corundum (Al2O3), carbon at the oxygen position (C_O), charge +3, spin 1/2, about C1 symmetry, nucleus: Al with 5 O at 1.85 to 1.97 Å and 1 C at 2.18 Å, 2.18 Å from the atom with the most spin by PBEsol on HSE06 geometries -> e²qQ/h of ²⁷Al 5.03 MHz, Voronoi spin population of the atom 0.032 electrons
AlN, hydrogen interstitial next to the nitrogen self-interstitial (H_i–N_i), charge -1, spin 1/2, about Cs symmetry, nucleus: Al with 5 N at 1.92 to 1.99 Å, 1.94 Å from the atom with the most spin, mean of 2 alike by PBEsol on HSE06 geometries (remark: this charge is never the stable one) -> e²qQ/h of ²⁷Al 4.04 MHz, Voronoi spin population of the atom 0.006 electrons